Calculated properties

Formula, Symmetry, Theory, Calculated electronic band gap [eV]
Rb2Y2SeS3, "P3m1, no. 156", HSE06 hybrid DFT, 2.89